{"formula": "gas-phase dissociative ionization e⁻ + AlMe3(AsH3) → AlMe3⁺ + AsH3 + 2 e⁻", "xc": "CCSD(T)//ωB97X-D3(BJ)", "remark": "not checked against measurements", "thermochemical threshold E_th(0 K) [eV]": 9.28}
{"formula": "the gas-phase dissociative ionization e⁻ + RhCp(CO)(N2) → RhCp(CO) + N2⁺ + 2 e⁻", "xc": "r2SCAN-D4//ωB97X-D3(BJ)", "remark": "not checked against measurements; a ground state's spin is unsure", "thermochemical threshold E_th(0 K) [eV]": 16.88}
{"formula": "gas-phase dissociative electron attachment e⁻ + NbEtF4 → NbF4 + C2H5⁻", "xc": "PBE0-D3(BJ)//ωB97X-D3(BJ)", "remark": "not checked against measurements", "thermochemical threshold E_th(0 K) [eV]": 2.53}
{"formula": "the gas-phase dissociative ionization e⁻ + SiH2(NEt2) → SiH(NEt2) + H⁺ + 2 e⁻", "xc": "ωB97M-V//ωB97X-D3(BJ)", "remark": "not checked against measurements", "thermochemical threshold E_th(0 K) [eV]": 15.48}
{"formula": "the gas-phase dissociative ionization e⁻ + BH(CO) → BH⁺ + CO + 2 e⁻", "xc": "B2GP-PLYP-D3(BJ)//ωB97X-D3(BJ)", "remark": "not checked against measurements", "thermochemical threshold E_th(0 K) [eV]": 11.52}
{"formula": "gas-phase reaction e + NbO(NH2)2 → Nb(NH2)2 + O⁺ + 2e", "xc": "PBE0-D3(BJ)//ωB97X-D3(BJ)", "remark": "not checked against measurements", "thermochemical threshold E_th(0 K) [eV]": 21.42}
{"formula": "gas-phase dissociative electron attachment e⁻ + HfCl2(OiPr) → HfCl2 + OiPr⁻", "xc": "PBE0-D3(BJ)//ωB97X-D3(BJ)", "remark": "not checked against measurements", "thermochemical threshold E_th(0 K) [eV]": 3.66}
{"formula": "electron-induced heterolytic cleavage NiHCl → NiCl⁺ + H⁻ in the gas phase", "xc": "B2GP-PLYP-D3(BJ)//ωB97X-D3(BJ)", "remark": "not checked against measurements", "thermochemical threshold E_th(0 K) [eV]": 11.08}
{"formula": "electron-induced heterolytic cleavage SnHCl2 → SnCl2⁺ + H⁻ in the gas phase", "xc": "ωB97M-V//ωB97X-D3(BJ)", "remark": "not checked against measurements", "thermochemical threshold E_th(0 K) [eV]": 10.23}
{"formula": "gas-phase dissociative ionization e⁻ + SiCl2(OiPr) → SiCl2⁺ + OiPr + 2 e⁻", "xc": "PBE0-D3(BJ)//ωB97X-D3(BJ)", "remark": "not checked against measurements", "thermochemical threshold E_th(0 K) [eV]": 12.57}
{"formula": "the gas-phase dissociative electron attachment e⁻ + Ti(allyl)Cl3 → TiCl3⁻ + allyl", "xc": "PBE0-D3(BJ)//ωB97X-D3(BJ)", "remark": "not checked against measurements", "thermochemical threshold E_th(0 K) [eV]": -0.32}
{"formula": "the gas-phase dissociative electron attachment e⁻ + C3F8 → n-C3F7 + F⁻", "case": "parent molecule: octafluoropropane", "xc": "PBE0-D3(BJ)//ωB97X-D3(BJ)", "remark": "not checked against measurements", "thermochemical threshold E_th(0 K) [eV]": 1.90}
{"formula": "gas-phase dissociative ionization e⁻ + TiCp2Cl → TiCp2 + Cl⁺ + 2 e⁻", "xc": "PBE0-D3(BJ)//ωB97X-D3(BJ)", "remark": "not checked against measurements", "thermochemical threshold E_th(0 K) [eV]": 17.26}
{"formula": "gas-phase DEA channel Rh(CO)(NO) + e⁻ → Rh(CO) + NO⁻", "xc": "ωB97M-V//ωB97X-D3(BJ)", "remark": "not checked against measurements; unsure, as CCSD(T) disagrees", "thermochemical threshold E_th(0 K) [eV]": 1.65}
{"formula": "gas-phase dissociative electron attachment e⁻ + S(OH)(OiPr) → S(OH) + OiPr⁻", "xc": "r2SCAN-D4//ωB97X-D3(BJ)", "remark": "not checked against measurements", "thermochemical threshold E_th(0 K) [eV]": 0.96}
{"formula": "gas-phase ion-pair formation e⁻ + SH(NEtMe) → SH⁻ + NEtMe⁺ (rearranged) + e⁻", "xc": "ωB97M-V//ωB97X-D3(BJ)", "remark": "not checked against measurements", "thermochemical threshold E_th(0 K) [eV]": 5.44}
{"formula": "gas-phase dissociative electron attachment e⁻ + Pt(MeCp)Me → PtMe + MeCp⁻", "xc": "PBE0-D3(BJ)//ωB97X-D3(BJ)", "remark": "not checked against measurements; a ground state's spin is unsure", "thermochemical threshold E_th(0 K) [eV]": 0.86}
{"formula": "gas-phase dissociative electron attachment e⁻ + C2F5COF → C2F5 + FCO⁻ (much stretched)", "case": "parent molecule: pentafluoropropionyl fluoride", "xc": "ωB97M-V//ωB97X-D3(BJ)", "remark": "not checked against measurements", "thermochemical threshold E_th(0 K) [eV]": 1.35}
{"formula": "dissociative electron capture by NbBr yielding Nb⁻ + Br in the gas phase", "xc": "r2SCAN-D4//ωB97X-D3(BJ)", "remark": "not checked against measurements; includes a large, rough spin-orbit shift; an atom's spin-orbit lowering may be too small", "thermochemical threshold E_th(0 K) [eV]": 3.45}
{"formula": "gas-phase dissociative ionization e⁻ + SnMe(NH2) → Sn(NH2)⁺ + CH3 + 2 e⁻", "xc": "PBE0-D3(BJ)//ωB97X-D3(BJ)", "remark": "not checked against measurements", "thermochemical threshold E_th(0 K) [eV]": 9.04}
{"formula": "gas-phase dissociative ionization e⁻ + Ru(CO)(CNMe) → Ru(CO) + CNMe⁺ + 2 e⁻", "case": "CNMe: methyl isocyanide", "xc": "ωB97M-V//ωB97X-D3(BJ)", "remark": "not checked against measurements; a ground state's spin is unsure", "thermochemical threshold E_th(0 K) [eV]": 12.94}
{"formula": "gas-phase dissociative electron attachment e⁻ + MoMeCl3 → MoCl3⁻ + CH3", "xc": "CCSD(T)//ωB97X-D3(BJ)", "remark": "not checked against measurements", "thermochemical threshold E_th(0 K) [eV]": -0.24}
{"formula": "gas-phase dissociative ionization e⁻ + Nb(NtBu)(OH) → Nb(OH)⁺ + NtBu + 2 e⁻", "xc": "B2GP-PLYP-D3(BJ)//ωB97X-D3(BJ)", "remark": "not checked against measurements; a ground state's spin is unsure", "thermochemical threshold E_th(0 K) [eV]": 12.14}
{"formula": "gas-phase dissociative electron attachment e⁻ + GeCl3(dmae) → GeCl3⁻ + dmae", "case": "dmae: 2-dimethylaminoethoxo", "xc": "PBE0-D3(BJ)//ωB97X-D3(BJ)", "remark": "not checked against measurements", "thermochemical threshold E_th(0 K) [eV]": -0.24}
{"formula": "electron-induced heterolytic cleavage SnClBr → SnBr⁺ + Cl⁻ in the gas phase", "xc": "r2SCAN-D4//ωB97X-D3(BJ)", "remark": "not checked against measurements", "thermochemical threshold E_th(0 K) [eV]": 7.52}
{"formula": "the gas-phase dissociative ionization e⁻ + WCl5(AsH3) → WCl5 + AsH3⁺ + 2 e⁻", "xc": "PBE0-D3(BJ)//ωB97X-D3(BJ)", "remark": "not checked against measurements", "thermochemical threshold E_th(0 K) [eV]": 10.26}
{"formula": "the gas-phase dissociative ionization e⁻ + MgEt(NH2) → MgEt + NH2⁺ + 2 e⁻", "xc": "r2SCAN-D4//ωB97X-D3(BJ)", "remark": "not checked against measurements", "thermochemical threshold E_th(0 K) [eV]": 14.40}
{"formula": "the gas-phase dissociative electron attachment e⁻ + HfCl4(thf) → HfCl4⁻ + THF", "case": "thf: tetrahydrofuran", "xc": "r2SCAN-D4//ωB97X-D3(BJ)", "remark": "not checked against measurements", "thermochemical threshold E_th(0 K) [eV]": -0.20}
{"formula": "gas-phase DEA reaction CClI2 + e⁻ → CClI⁻ + I", "xc": "ωB97M-V//ωB97X-D3(BJ)", "remark": "not checked against measurements", "thermochemical threshold E_th(0 K) [eV]": -0.21}
{"formula": "electron-attachment-induced PH3 loss from gas-phase TiCl4(PH3) giving TiCl4⁻", "xc": "r2SCAN-D4//ωB97X-D3(BJ)", "remark": "not checked against measurements", "thermochemical threshold E_th(0 K) [eV]": -2.29}
{"formula": "gas-phase dissociative ionization e⁻ + C2HF3 → CF2=CH + F⁺ + 2 e⁻", "case": "parent molecule: trifluoroethylene", "xc": "CCSD(T)//ωB97X-D3(BJ)", "thermochemical threshold E_th(0 K) [eV]": 22.44}
{"formula": "e + NiHCl → H + NiCl+ + 2e (dissociative ionization, gas phase)", "xc": "CCSD(T)//ωB97X-D3(BJ)", "remark": "not checked against measurements", "thermochemical threshold E_th(0 K) [eV]": 11.64}